LAK on r²SCAN geometries gives a Ga atom (bonded to 5 O; 3.46 Å from the defect) at an O vacancy holding one H (charge +1; as H on metal; the missing O was bonded to 1 In and 2 Ga; nearest metals Ga at 1.7 Å, Ga at 1.8 Å, In at 2.6 Å, Ga at 3.3 Å and In at 3.7 Å) in non-crystalline In-Ga oxide of metal composition In:Ga = 1:5 (remark: such values missed their lab check; a learned potential made the glass) a ⁷¹Ga QCC (C_Q) of -17.3 MHz. HSE06 on r²SCAN geometries gives a Ga atom (bonded to 4 O; to 5 O without the defect; 2.71 Å from the defect) at an O vacancy (charge 0; the missing O was bonded to 1 In and 2 Ga; nearest metals In at 1.8 Å, Ga at 1.8 Å, Ga at 2.7 Å, Ga at 3.0 Å and In at 3.6 Å) in non-crystalline In-Ga oxide of metal composition In:Ga = 2:1 (remark: such values missed their lab check; a learned potential made the glass; the structure isn't a minimum in HSE06; it may ionize in a larger cell) a ⁷¹Ga QCC (C_Q) of -32.0 MHz. r²SCAN with semicore states gives a Ga atom (bonded to 5 O at 1.87 to 2.04 Å) in non-crystalline Ga-Zn oxide of metal composition Ga:Zn = 2:1 (defect-free, quenched sample 5) (remark: such values missed their lab check; a learned potential made the glass) a ⁷¹Ga QCC (C_Q) of 16.9 MHz. LAK on r²SCAN geometries predicts that a Ga atom (bonded to 4 O; 3.27 Å from the defect) at an O vacancy (charge 0; the missing O was bonded to 3 Ga; nearest metals Ga at 1.6 Å, Ga at 1.8 Å, Ga at 2.1 Å, Ga at 3.1 Å and Ga at 3.3 Å) in amorphous Ga₂O₃ (a-Ga₂O₃) (remark: such values missed their lab check; a learned potential made the glass) has a ⁷¹Ga QCC (C_Q) of 18.2 MHz. HSE06 on r²SCAN geometries gives a Ga atom (with a share of the trapped electrons; neighbours O at 1.86, 1.90 and 1.91 Å; nearest metal In at 2.70 Å; 1.71 Å from the defect) at an O vacancy with one H 2.9 Å away (charge -1; as H on metal; the missing O was bonded to 2 In, 1 Ga and 1 Zn; the metals nearest to the vacant site are In at 1.4 Å, Ga at 1.7 Å, In at 2.5 Å, Zn at 2.5 Å and In at 3.6 Å) in amorphous oxide with a metal composition of In:Ga:Zn = 3:1:1 (remark: such values missed their lab check; a learned potential made the glass; metals trap two of the electrons, and in HSE06 such forms are almost never as stable as charge +1) a ⁷¹Ga QCC (C_Q) of 13.4 MHz and an EFG asymmetry parameter η of 0.70. LAK on r²SCAN geometries gives a Ga atom (bonded to 4 O; 3.65 Å from the defect) at an O vacancy (charge 0; the missing O was bonded to 1 In, 1 Ga and 1 Zn; nearest metals Ga at 1.6 Å, Zn at 1.8 Å, In at 2.5 Å, Zn at 3.2 Å and Ga at 3.3 Å) in amorphous oxide with a metal composition of In:Ga:Zn = 1:2:1 (remark: such values missed their lab check; a learned potential made the glass) a ⁷¹Ga QCC (C_Q) of -22.6 MHz. DFT-r2SCAN gives a Ga atom (bonded to 4 O; 3.97 Å from the defect) at an O vacancy holding one H (charge -1; as H on metal; the missing O was bonded to 3 Ga; nearest metals Ga at 1.5 Å, Ga at 1.9 Å, Ga at 2.0 Å, Zn at 2.5 Å and Zn at 3.4 Å) in non-crystalline Ga-Zn oxide of metal composition Ga:Zn = 1:2 (remark: such values missed their lab check; a learned potential made the glass; it may ionize in a larger cell; metals trap two of the electrons, and in HSE06 such forms are almost never as stable as charge +1) a ⁷¹Ga QCC (C_Q) of 23.7 MHz and an EFG asymmetry parameter η of 0.59. LAK on r²SCAN geometries predicts that a Ga atom (bonded to 5 O at 1.90 to 2.01 Å) in non-crystalline In-Ga oxide of metal composition In:Ga = 1:2 (defect-free, quenched sample 4) (remark: such values missed their lab check; a learned potential made the glass) has a ⁷¹Ga QCC (C_Q) of 18.9 MHz. r²SCAN with semicore states gives a Ga atom (bonded to 4 O at 1.83 to 1.88 Å) in amorphous oxide with a metal composition of In:Ga:Zn = 1:3:2 (defect-free, quenched sample 6) (remark: such values missed their lab check; a learned potential made the glass) a ⁷¹Ga QCC (C_Q) of -19.2 MHz. LAK on r²SCAN geometries predicts that a Ga atom (bonded to 4 O; 2.93 Å from the defect) at an O vacancy holding one H (charge -1; as H on metal; the missing O was bonded to 1 In, 1 Ga and 1 Zn; nearest metals Zn at 1.7 Å, In at 1.9 Å, Ga at 2.3 Å, Ga at 2.6 Å and Ga at 3.1 Å) in amorphous InGaZnO4 (remark: such values missed their lab check; a learned potential made the glass; it may ionize in a larger cell; metals trap two of the electrons, and in HSE06 such forms are almost never as stable as charge +1) has a ⁷¹Ga QCC (C_Q) of -21.2 MHz. r²SCAN with semicore states gives a Ga atom (bonded to 5 O at 1.88 to 1.99 Å) in non-crystalline Ga-Zn oxide of metal composition Ga:Zn = 5:1 (defect-free, quenched sample 6) (remark: such values missed their lab check; a learned potential made the glass) a ⁷¹Ga QCC (C_Q) of 16.7 MHz. DFT-r2SCAN gives a Ga atom (bonded to 4 O; to 5 O without the defect; 2.29 Å from the defect) at an O vacancy (charge +2; the missing O was bonded to 2 In and 2 Ga; nearest metals Ga at 2.2 Å, Ga at 2.3 Å, In at 2.3 Å, In at 2.4 Å and Ga at 3.6 Å) in non-crystalline In-Ga oxide of metal composition In:Ga = 3:1 (remark: such values missed their lab check; a learned potential made the glass) a ⁷¹Ga QCC (C_Q) of 21.9 MHz and an EFG asymmetry parameter η of 0.08. HSE06 on r²SCAN geometries predicts that a Ga atom (bonded to 4 O; 3.85 Å from the defect) at an O vacancy with one H 3.0 Å away (charge -1; as H on metal; the missing O was bonded to 1 In and 2 Zn; the metals nearest to the vacant site are In at 1.5 Å, Zn at 1.7 Å, Zn at 2.6 Å, Ga at 3.1 Å and Zn at 3.1 Å) in amorphous oxide with a metal composition of In:Ga:Zn = 1:1:4 (remark: such values missed their lab check; a learned potential made the glass; metals trap two of the electrons, and in HSE06 such forms are almost never as stable as charge +1) has a ⁷¹Ga QCC (C_Q) of 12.3 MHz. HSE06 on r²SCAN geometries predicts that a Ga atom (bonded to 4 O; 3.76 Å from the defect) at interstitial H (charge -1; as H on metal; nearest metals Zn at 1.7 Å, In at 1.8 Å, In at 2.6 Å, In at 3.3 Å and Ga at 3.7 Å) in amorphous oxide with a metal composition of In:Ga:Zn = 3:2:1 (remark: such values missed their lab check; a learned potential made the glass; usually not the lowest form at this charge) has a ⁷¹Ga QCC (C_Q) of 13.8 MHz. DFT-r2SCAN predicts that a Ga atom (bonded to 5 O; 3.88 Å from the defect) at an O vacancy holding one H (charge +1; as H on metal; the missing O was bonded to 1 In, 1 Ga and 2 Zn; nearest metals Zn at 1.9 Å, Zn at 1.9 Å, In at 2.2 Å, Ga at 2.5 Å and Ga at 3.6 Å) in amorphous oxide with a metal composition of In:Ga:Zn = 1:4:1 (remark: such values missed their lab check; a learned potential made the glass; the sign means little, as η is near 1) has a ⁷¹Ga QCC (C_Q) of 13.4 MHz and an EFG asymmetry parameter η of 0.97. LAK on r²SCAN geometries gives a Ga atom (bonded to 4 O; 3.52 Å from the defect) at an O vacancy (charge 0; the missing O was bonded to 2 Ga and 1 Zn; nearest metals Ga at 0.9 Å, Ga at 2.0 Å, Zn at 2.2 Å, Zn at 2.9 Å and Ga at 3.2 Å) in amorphous oxide with a metal composition of In:Ga:Zn = 2:3:1 (remark: such values missed their lab check; a learned potential made the glass; includes a lasting rearrangement of the glass) a ⁷¹Ga QCC (C_Q) of 18.8 MHz. LAK on r²SCAN geometries gives a Ga atom (bonded to 4 O at 1.84 to 1.90 Å) in non-crystalline Ga-Zn oxide of metal composition Ga:Zn = 1:1 (defect-free, quenched sample 6) (remark: such values missed their lab check; a learned potential made the glass) a ⁷¹Ga QCC (C_Q) of -14.7 MHz. HSE06 on r²SCAN geometries gives a Ga atom (bonded to 4 O; 2.88 Å from the defect) at an O vacancy with one H 2.6 Å away (charge -1; as H on metal; the missing O was bonded to 3 In and 1 Zn; the metals nearest to the vacant site are In at 1.8 Å, Zn at 2.3 Å, In at 2.3 Å, In at 2.6 Å and Zn at 2.8 Å) in amorphous oxide with a metal composition of In:Ga:Zn = 2:1:3 (remark: such values missed their lab check; a learned potential made the glass; it may ionize in a larger cell; metals trap two of the electrons, and in HSE06 such forms are almost never as stable as charge +1) a ⁷¹Ga QCC (C_Q) of -10.4 MHz. LAK on r²SCAN geometries predicts that a Ga atom (with a share of the trapped electrons; neighbours O at 1.91, 1.93 and 1.94 Å; nearest metal Zn at 2.54 Å; 1.44 Å from the defect) at an O vacancy with one H 2.1 Å away (charge -1; as H on metal; the missing O was bonded to 1 Ga and 2 Zn; the metals nearest to the vacant site are Ga at 1.4 Å, Zn at 1.7 Å, Zn at 1.7 Å, Zn at 2.9 Å and Ga at 3.2 Å) in non-crystalline Ga-Zn oxide of metal composition Ga:Zn = 1:5 (remark: such values missed their lab check; a learned potential made the glass; metals trap two of the electrons, and in HSE06 such forms are almost never as stable as charge +1) has a ⁷¹Ga QCC (C_Q) of -22.5 MHz and an EFG asymmetry parameter η of 0.32. LAK on r²SCAN geometries gives a Ga atom (bonded to 5 O; 2.74 Å from the defect) at two interstitial H from a split H2 (charge 0; as one H on metal and a hydroxyl; the metals nearest to either H are In at 1.9 Å, Zn at 2.4 Å, Zn at 2.4 Å, Zn at 2.5 Å and Zn at 2.5 Å) in amorphous In-Ga-Zn oxide (In:Ga:Zn = 2:1:2) (remark: such values missed their lab check; a learned potential made the glass) a ⁷¹Ga QCC (C_Q) of 12.0 MHz. DFT-r2SCAN predicts that a Ga atom (bonded to 4 O; 3.44 Å from the defect) at an O vacancy holding one H (charge +1; as H on metal; the missing O was bonded to 1 In and 2 Ga; nearest metals Ga at 1.9 Å, Ga at 1.9 Å, In at 2.4 Å, In at 3.4 Å and Ga at 3.5 Å) in non-crystalline In-Ga oxide of metal composition In:Ga = 1:1 (remark: such values missed their lab check; a learned potential made the glass) has a ⁷¹Ga QCC (C_Q) of 17.0 MHz and an EFG asymmetry parameter η of 0.30.